* trigonal NiSeTe (space group P3m1), under uniaxial strain of +1% in the [0001] direction: DFT (PBE) average volume per atom 21.4 Å³/atom